Calculated properties

Si2H6* + F* → SiH3SiH2* + HF* on Ir(111) (11.6 F/nm² precoverage) (1.03 nm² cell) was studied in r2SCAN+rVV10//rev-vdW-DF2 (remark: the same calculation in rev-vdW-DF2 missed its lab check on clean surfaces' barriers; a pose with a barely broken bond is lower; an adsorbate has partly split; an adsorbed state may be short-lived; it may split as it lands; only an estimate, as no saddle converged), where its E_act vs. separately adsorbed reactants equals 0.52 eV.
Within rev-vdW-DF2, the reaction WCl6* + Al* → WCl5* + AlCl* on W(110) (remark: this method missed its lab check; a lower minimum lies just before the saddle; the saddle is mainly another motion than the bond's breaking; further bonds break past the saddle; the top lies below the separated reactants or products) is found to have an E_act vs. separately adsorbed reactants of -0.03 eV.
the reaction Mo(C6H6)2* + O* → Mo(C6H6)* + cyclo[CH(O)CHCHCHCHCH]* on Mo(110) was studied in r2SCAN+rVV10//rev-vdW-DF2 (remark: the same calculation in rev-vdW-DF2 missed its lab check; the path may rise further; only an estimate, as no saddle converged), where its E_act vs. separately adsorbed reactants equals 1.23 eV.
H transfer from CH3CH2OH* to Me-amd* to form HMe-amd* and CH3CH2O* on Ru(0001) (HMe-amd: N,N'-dimethylacetamidine, Me-amd: N,N'-dimethylacetamidinate) was studied in optB88-vdW//rev-vdW-DF2 (remark: the same calculation in rev-vdW-DF2 missed its lab check), where its E_act vs. separately adsorbed reactants equals 0.18 eV.